Crystal	Symmetry	System	Theory	Remark	Result
gallium oxide	-	cobalt diffusing interstitially, β-phase, +1 charge state, unpaired electrons: 2	HSE06	this method missed its lab check	E$_{mig}$ for diffusion along [0 1 0] 0.07 eV
Ba-Pd-Pt compound Ba$_{4}$PdPt	C2/m	-	r2SCAN+rVV10	-	energy cost of exfoliation per unit area (ΔE$_{exf}$) 32.9 meV/Å²; E$_{exf}$ 196 meV atom⁻¹; E$_{exf}$ (lower-energy stacking) 33.1 meV/Å²; monolayer density of states at the Fermi level 0.91 per eV per atom; monolayer WF 2.46 eV
double perovskite lanthanum zinc titanate	-	zinc antisite on the lanthanum site, defect formation energy minimized over growth conditions	r2SCAN with HSE06 band edges	-	formation energy in the +1 charge state with the Fermi level at the valence band maximum 2.13 eV; formation energy in the -1 charge state with the Fermi level at the valence band maximum 3.24 eV
YAg2	I4/mmm	(101) surface, ending in Ag over Y	r2SCAN	-	tensile surface stress τ averaged over in-plane directions 0.0 N/m
Au2SiS3	Cmc21	-	r2SCAN+rVV10	-	E$_{f}$ -0.3 eV/atom
bismuth gallium telluride BiGaTe	Cm	arsenic incorporated on the tellurium sublattice, 2a position with (x, y, z) = (0.25, 0, 0.68)	r2SCAN+rVV10 with HSE06 band edges	-	number of unpaired spins in charge state 0 1; number of unpaired spins in charge state -1 0.00
strontium lead phosphide SrPb$_{2}$P$_{2}$	R-3m	-	r2SCAN+rVV10	-	shortest Pb–P distance 2.78 Å; shortest Sr–P distance 3.07 Å
Ga$_{2}$TeS$_{2}$	I4$_{1}$md	tellurium antisite on the gallium site, defect formation energy minimized over growth conditions	r2SCAN+rVV10 with HSE06 band edges	further charges may be stable	formation energy in the +3 charge state with the Fermi level at the valence band maximum 1.38 eV; formation energy in the +2 charge state with the Fermi level at the valence band maximum 1.36 eV; formation energy in the +1 charge state with the Fermi level at the valence band maximum 1.34 eV; formation energy in the 0 charge state with the Fermi level at the valence band maximum 2.13 eV; formation energy in the -1 charge state with the Fermi level at the valence band maximum 3.50 eV; formation energy in the -2 charge state with the Fermi level at the valence band maximum 5.62 eV
barium ruthenium rhodium silicide Ba$_{2}$RuRhSi$_{2}$	P-4m2	-	r2SCAN+rVV10	-	computed monolayer bandgap E$_{g}$ 0.00 eV
zircon-type hafnium silicate	-	nitrogen incorporated on the oxygen sublattice	PBE0	N_O(+5) may not be converged; the host may rearrange around N_O(+5)	metastable (4+/5+) transition level above the valence band 1.32 eV
K$_{2}$Cd(SeO$_{3}$)$_{2}$	R-3m	hydrogen interstitial	HSE06	-	(-/+) transition level above the valence band 3.46 eV; (-/+) transition level below the conduction band 2.01 eV
Na4Ga3Ge3O12Br	P-43n	(110) surface, ending in half a plane of Na2O2Br over GaGe, from the bulk band edges	r2SCAN	-	electron affinity (EA) 3.4 eV
CsBrF6	R-3	(11-20) surface, ending in F over F and F, from the bulk band edges	r2SCAN	-	electron affinity (EA) 4.0 eV
NbSiAs	P4/nmm	single phosphorus impurity atom	r2SCAN	it replaces As	enthalpy of solution at saturation 0.12 eV; solute-induced volume change -3.1 Å³ per solute atom
LaMg2NbN4	Pmn21	(110) surface, ending in La over N, from the bulk band edges	HSE06	-	ionization potential (IP) 3.7 eV
Pb$_{3}$SI$_{3}$Br	P2$_{1}$/m	(1 0 0)-oriented surface, top layer I, then I and Pb	r2SCAN+rVV10	-	specific surface energy 0.2 J/m^2